{"formula": "AuScTe2", "sg": "P21/c", "xc": "r²SCAN+rVV10", "formation energy [eV/atom]": -0.8}
{"formula": "Ca6AsP2Br3", "sg": "C2/m", "xc": "r²SCAN+rVV10", "electron mass (along a) [m_e]": 0.46, "electron mass (along b) [m_e]": 0.46, "electron mass (normal to the ab plane) [m_e]": 0.50}
{"formula": "CaCu2Sb2", "sg": "P4/nmm", "xc": "r2SCAN meta-GGA", "resistivity times mean free path along worst axis [×10⁻¹⁶ Ω m²]": 81.9}
{"formula": "Pd2Te3", "sg": "R-3c", "xc": "r²SCAN+rVV10", "interband ε2 (0.5 eV)": 98, "interband ε2 (0.75 eV)": 56, "interband ε2 (1 eV)": 32, "interband ε2 (1.25 eV)": 24, "interband ε2 (1.5 eV)": 21, "interband ε2 (2 eV)": 21}
{"formula": "La2Y3Si4", "sg": "P21/c", "xc": "r2SCAN meta-GGA", "electrons per atom (filled shells, La 5d)": 2.2, "band centre from the Fermi level (filled shells, La 5d) [eV]": -2.00, "electrons per atom (filled shells, La 4f)": 0.1, "band centre from the Fermi level (filled shells, La 4f) [eV]": -1.55, "electrons per atom (filled shells, Y 4d)": 2.0, "band centre from the Fermi level (filled shells, Y 4d) [eV]": -2.06}
{"formula": "Cu2Au2Ge", "sg": "C2/m", "xc": "r2SCAN meta-GGA", "field gradient Vzz (Cu) [×10²¹ V/m²]": 1.85, "field gradient's asymmetry (Cu)": 0.82, "quadrupole coupling size (Cu) [MHz]": 9.86, "highest NQR line (Cu) [MHz]": 5.46, "field gradient Vzz (Ge) [×10²¹ V/m²]": -4.96, "field gradient's asymmetry (Ge)": 0.48}
{"formula": "Ag2TaNbO6", "sg": "P21212", "xc": "r2SCAN meta-GGA", "distance to the next valence band [eV]": 0.00}
{"formula": "CsInI4", "sg": "P21/c", "xc": "r²SCAN with spin–orbit coupling", "valence spin splitting [meV]": 0.00, "valence spin splitting coefficient α [eV Å]": 0.00, "conduction spin splitting [meV]": 0.00, "conduction spin splitting coefficient α [eV Å]": 0.00}
{"formula": "C34H24N6O10Zn2", "sg": "P-1", "xc": "r²SCAN+rVV10", "formation energy [eV/atom]": -0.3}
{"formula": "Ra2OBrF", "sg": "P3m1", "xc": "r²SCAN+rVV10", "volume [Å³/atom]": 28}
{"formula": "BiSb", "sg": "Imm2", "xc": "r²SCAN+rVV10", "reflectance (450 nm) [%]": 82, "reflectance (550 nm) [%]": 80, "reflectance (633 nm) [%]": 78, "reflectance (650 nm) [%]": 77}
{"formula": "HfZrO4", "sg": "P-4m2", "xc": "r2SCAN meta-GGA", "elastic constant (C11) [GPa]": 385, "elastic constant (C12) [GPa]": 237, "elastic constant (C13) [GPa]": 67.0, "elastic constant (C33) [GPa]": 307, "elastic constant (C44) [GPa]": 18.3, "elastic constant (C66) [GPa]": 178}